First-principles data

the elementary step (CH₃)₃CNH₂* → (CH₃)₃CNH* + H* on (CH₃)₃CN-covered Mo(110) with 2.9 preadsorbed (CH₃)₃CN per nm² (1.75 nm² cell) was studied in harmonic transition-state theory on RPBE//rev-vdW-DF2 (remark: may be too fast, as any rise to the separated fragments isn't counted), where its log10 of the unblocked reaction probability per gas-surface encounter at 300 °C (no blocking by the layer) equals -25.4.

Within harmonic transition-state theory on r2SCAN+rVV10//rev-vdW-DF2, the reaction Ru(C6H6)(chd)* → Ru(chd)* + C6H6* on Ru(10-15) precovered with 5.9 CO per nm² (1.69 nm² cell, chd: 1,3-cyclohexadiene) (remark: the same calculation in rev-vdW-DF2 missed its lab check on clean surfaces' barriers; the barrier may be too high, as the path starts above the reactants' lowest state; any barrier to entering the layer is left out; may be too fast, as any rise to the separated fragments isn't counted) is found to have a log10 of the unblocked reaction probability per gas-surface encounter at 300 °C (no blocking by the layer) of 0.0.